Computed values

Measurements on Fe0.5Ni0.5 (alloy, Fm-3m) at ambient pressure find an ordered moment of 2.6 μB (for Fe, neutron diffraction and magnetometry). With LAK, we obtain for NiFe in No. 221 (at 5 GPa) a density of states within about 0.2 eV of the Fermi energy of 1.402 states/eV per atom, a spin polarisation of the electronic states near the Fermi level of -79.69 % and a largest on-site spin moment of 3.209 μ_B.
With LAK, we obtain for In2NAs in No. 160 a density of states within about 0.2 eV of the Fermi energy of 0.091 states/eV per atom.
As measured, Mn (I-43m) has a Young's modulus of 191 GPa (293 K, annealed). As measured, Mn (α, complex cubic, I-43m) has a shear modulus of 77.6 GPa. Calculations on Mn in No. 225 with r²SCAN yield a density of states within about 0.2 eV of the Fermi energy of 1.321 states/eV per atom, a Fermi-surface average of vF of 4.311 10⁵ m/s, a VRH shear modulus G of 138.3 GPa, a Young's modulus (Voigt–Reuss–Hill average) of 361.1 GPa, an elastic constant C11 of 424.1 GPa and an elastic constant C12 of 251.9 GPa.
With GGA-PBE, we obtain for PtAuSn8 in C222 (+2.4% biaxial strain in the (010) plane) (remark: doubtful) a density of states within about 0.2 eV of the Fermi energy of 0.465 states/eV per atom.
With r2SCAN+rVV10, we obtain for LuIn2Bi2As in No. 187 a density of states within about 0.2 eV of the Fermi energy of 0.039 states/eV per atom.
Calculations on CeCdCuO4 in No. 107 with GGA-PBEsol yield a density of states within about 0.2 eV of the Fermi energy of 0.161 states/eV per atom.
With r²SCAN, we obtain for AgWO3 in No. 221 a density of states within about 0.2 eV of the Fermi energy of 0.223 states/eV per atom.
With GGA-PBEsol, we obtain for Sn2PbSi in Pmm2 (+2.25% uniaxial strain along [010]) a density of states within about 0.2 eV of the Fermi energy of 0.120 states/eV per atom, a strain energy per atom of 2.709 meV per atom and a uniaxial tensile stress (negative in compression) of 1.200 GPa.